Relaxed structures from a DFT study of these cases:
- the reaction Sn(N2H4)* + N2H4(g) → Sn(N2H4)2* at a top Sn atom (originally bonded to 5 O and 1 F) on fluorinated rutile SnO2(110), with 9.3 F per nm²
- the reaction Sn(N2H4)2* + 4 F* → Sn vacancy + SnF4(N2H4)2(g) at a top Sn atom (originally bonded to 5 O and 1 F) on fluorinated rutile SnO2(110), with 9.3 F per nm²
- the reaction Sn* + 4 F* → Sn vacancy + SnF4(g) at a top Sn atom (originally bonded to 5 O and 1 F) on fluorinated rutile SnO2(110), with 9.3 F per nm²
- the reaction Sn* + 4 F* + 2 N2H4(g) → Sn vacancy + SnF4(N2H4)2(g) at a top Sn atom (originally bonded to 5 O and 1 F) on fluorinated rutile SnO2(110), with 9.3 F per nm²
- a top Sn atom (originally bonded to 5 O and 1 F) carrying 1 N2H4 on fluorinated rutile SnO2(110), with 9.3 F per nm²
- a top Sn atom (originally bonded to 5 O and 1 F) carrying 2 N2H4 on fluorinated rutile SnO2(110), with 9.3 F per nm²

They can include metastable forms and reference structures, such as a clean host or a free molecule. Learned potentials proposed many of the starting structures, and made any amorphous part.

A slab (F24H8N4O84Sn48), relaxed in r2SCAN+rVV10 with the first 78 atoms held:
168
Lattice="11.7086 0 0 4.0184 10.9974 0 0 0 35" pbc="T T F"
F 2.622 1.834 6.001
F 5.241 3.667 6.001
F 7.865 5.499 6.001
F 10.487 7.33 6.001
F 13.108 9.16 6
F 4.019 10.996 6
F 7.162 0.92 6.77
F 9.783 2.751 6.77
F 12.404 4.586 6.769
F 3.317 6.419 6.77
F 5.939 8.251 6.77
F 8.559 10.085 6.769
Sn 11.705 0.003 7.896
Sn 2.618 1.837 7.897
Sn 5.239 3.67 7.898
Sn 7.86 5.502 7.898
Sn 10.481 7.336 7.897
Sn 13.102 9.168 7.897
O 9.626 0.187 8.003
O 4.697 1.655 8.011
O 12.247 2.02 8.004
O 7.318 3.487 8.01
O 3.159 3.853 8.006
O 9.939 5.321 8.011
O 5.781 5.686 8.006
O 12.56 7.154 8.012
O 8.402 7.519 8.005
O 3.473 8.987 8.01
O 11.023 9.352 8.005
O 6.094 10.82 8.011
Sn 5.851 0.004 8.1
Sn 8.472 1.837 8.101
Sn 11.093 3.67 8.098
Sn 13.714 5.503 8.1
Sn 4.627 7.336 8.1
Sn 7.248 9.169 8.099
O 7.161 0.921 9.353
O 9.782 2.755 9.352
O 12.402 4.587 9.352
O 3.316 6.42 9.352
O 5.937 8.254 9.352
O 8.558 10.087 9.352
O 11.704 0.006 9.982
O 2.617 1.838 9.983
O 5.239 3.671 9.983
O 7.86 5.503 9.983
O 10.481 7.336 9.983
O 13.102 9.17 9.983
Sn 1.308 0.92 11.277
Sn 3.929 2.753 11.277
Sn 6.55 4.586 11.278
Sn 9.171 6.419 11.278
Sn 11.792 8.252 11.277
Sn 14.413 10.085 11.277
O 9.217 0.772 11.363
Sn 7.162 0.921 11.416
O 5.106 1.071 11.364
O 11.839 2.604 11.364
Sn 9.783 2.753 11.415
O 7.727 2.903 11.363
O 2.751 4.437 11.364
Sn 12.404 4.586 11.414
O 10.348 4.736 11.364
O 5.373 6.27 11.362
Sn 3.317 6.42 11.415
O 12.969 6.569 11.362
O 7.994 8.103 11.363
Sn 5.938 8.252 11.415
O 3.882 8.402 11.363
O 10.614 9.936 11.362
Sn 8.559 10.085 11.415
O 6.503 10.235 11.362
O 11.706 0.004 12.594
O 2.618 1.837 12.595
O 5.239 3.671 12.595
O 7.86 5.504 12.595
O 10.482 7.336 12.595
O 13.102 9.169 12.594
O 7.164 0.923 13.411
O 9.767 2.742 13.464
O 12.401 4.586 13.454
O 3.314 6.424 13.456
O 5.942 8.262 13.458
O 8.568 10.095 13.471
Sn 11.703 0.004 14.624
Sn 2.623 1.842 14.63
Sn 5.244 3.665 14.64
Sn 7.853 5.502 14.634
Sn 10.485 7.336 14.632
Sn 13.092 9.176 14.633
O 9.66 0.145 14.684
O 4.661 1.696 14.678
O 12.279 1.986 14.702
O 7.292 3.534 14.679
O 3.182 3.826 14.703
O 9.914 5.358 14.712
O 5.798 5.656 14.697
O 12.54 7.185 14.703
O 8.426 7.485 14.712
O 3.445 9.017 14.713
O 11.045 9.301 14.668
O 6.07 10.856 14.715
Sn 5.891 0.032 14.78
Sn 8.428 1.809 14.802
Sn 11.083 3.662 14.753
Sn 13.712 5.503 14.772
Sn 4.629 7.34 14.77
Sn 7.263 9.18 14.776
O 7.158 0.899 16.036
O 9.784 2.731 16.056
O 12.39 4.585 16.062
O 3.316 6.421 16.069
O 5.944 8.262 16.064
O 8.592 10.109 16.087
O 11.665 0.042 16.701
O 2.662 1.814 16.714
O 5.243 3.658 16.719
O 7.858 5.463 16.71
O 10.466 7.394 16.717
O 13.062 9.183 16.717
Sn 1.304 0.925 17.932
Sn 9.16 6.42 17.931
Sn 14.386 10.101 17.924
O 11.85 2.568 18.038
Sn 3.944 2.747 17.968
O 2.761 4.401 18.046
Sn 6.56 4.55 17.985
O 10.31 4.76 18.04
O 8.027 8.085 18.017
Sn 11.769 8.281 17.986
O 3.855 8.453 18.03
O 6.492 10.286 18.022
Sn 9.749 2.74 18.09
O 7.686 2.865 18.103
Sn 12.393 4.591 18.14
O 5.409 6.238 18.051
Sn 3.321 6.423 18.141
O 12.931 6.616 18.058
Sn 5.949 8.263 18.14
Sn 8.608 10.12 18.126
O 9.177 0.726 18.242
O 5.131 1.132 18.372
O 10.674 9.944 18.414
Sn 7.192 1.021 19.208
F 11.704 0.003 19.292
F 2.58 1.847 19.31
F 5.14 3.777 19.309
F 7.867 5.521 19.296
F 10.467 7.29 19.308
F 13.163 9.115 19.333
F 9.879 2.757 20.028
F 12.393 4.58 20.048
F 3.297 6.444 20.048
F 5.882 8.263 20.046
F 8.256 9.861 20.024
H 9.686 0.924 20.54
F 7.06 2.531 20.515
N 8.852 0.455 20.892
H 9.734 10.299 20.943
H 4.175 0.8 20.996
H 13.034 10.453 20.957
N 6.075 0.249 21.052
H 5.245 2.002 21.42
N 4.993 1.027 21.55
H 6.811 0.291 21.771
H 8.32 1.936 22.066
N 8.51 0.946 22.201
H 9.317 0.857 22.812
